First-principles data

Crystal & Space group & Case & Method & Remark & Lowest barrier to carrier injection from silicon with the HSE06 hybrid functional [eV] & Energy barrier for hole transfer from silicon at the most stable face with the HSE06 hybrid functional [eV] \\
\hline
Cs3K(TeO3)2 & P-1 & (100) surface & band alignment (HSE06, as a correction to r2SCAN+rVV10) & about 0.7 eV less on a face of like energy & -0.18 & -0.18 \\